r2SCAN gives Al3Sc [#221] (L12 structure, tension along [100] at a constant negative pressure of −2 GPa, other stresses relaxed, stress and strain taken relative to the hydrostatic state) a transverse strain along [010] at 1% tensile strain of -0.1 %, a transverse strain along [010] at 2.5% tensile strain of -0.3 %, a transverse strain along [010] at 5% tensile strain of -0.6 %, a transverse strain along [010] at 7.5% tensile strain of -0.9 % and a transverse strain along [010] at 10% tensile strain of -1.2 %.
optB88-vdW on rev-vdW-DF2 geometries predicts that an ordered monolayer of the alcohol C10H5F17O (R-OH → RO* + ½ H2, R = 1H,1H,2H,2H-perfluorodecyl) on (110) face of bare tungsten (3.54 molecules/nm², 1 per cell) (remark: not checked against measurements) has a SAM formation energy per molecule vs the unfunctionalized surface and gas-phase precursor (negative if exothermic) of -2.71 eV.
RPBE//rev-vdW-DF2 gives COOH on Ru(0001) precovered with C10H14 (p-cymene) at 0.6 per nm² (1.59 nm² cell, cymene: p-cymene) (remark: the same calculation in rev-vdW-DF2 missed its lab check on clean surfaces) a ΔEf (vs. H2O(g), CH4(g), H2(g)) of 1.83 eV.
ωB97M-V/SMD//B3LYP-D4 gives Sn–N bond cleavage in Sn(OH)3-NHSn(OH)3 (a cluster model of an oxidized tin nitride surface) by OH⁻ in aqueous solution (3 additional explicit water molecules, 1 M etchant, hydrolysis) (remark: this method missed its lab check; the metal has fewer neighbors than in many solids, so may react far more easily than its film; the metal may hold too few waters; ωB97M-V's barriers on metals are below measured ones; forms with a further bridge, which can be much lower, were left out) a Gibbs free energy barrier at 25 °C (largest rise from the reactants or any preceding minimum) of 63.1 kJ mol⁻¹ and a log10 of the pseudo-first-order Eyring rate constant per bond in s⁻¹ at 25 °C and 1 mol/L etchant of 1.7.